Ag migration by the interstitial mechanism in HfO2 (space group Pca21) (path: the lowest for long-range travel along one line, charge +1) was studied in PBEsol (remark: a rival form or path lies close; not checked against measurements), where its activation volume for migration (positive when the barrier increases with pressure) equals 2.1 Å3, its dE_m/dε for in-plane biaxial strain, (001) plane (ε > 0 in tension) equals -95 meV/% and its strain derivative of the migration barrier for uniaxial stress along [100] (tensile strain positive) equals -91 meV/%. Interstitial vanadium diffusion in germanium (path: the lowest for long-range travel, charge +2) was studied in HSE06 (remark: the same calculation in r2SCAN missed its lab check), where its activation volume for migration (positive when the barrier increases with pressure) equals 8.6 Å3, its dE_m/dε for in-plane biaxial strain, (001) plane (ε > 0 in tension) equals -50 meV/%, its smallest signed change in migration barrier per unit tensile strain over all orientations, uniaxial stress along [110] equals -29 meV/% and its (∂E_m/∂ε)_max over orientations, uniaxial stress along [110], tension positive equals -20 meV/%.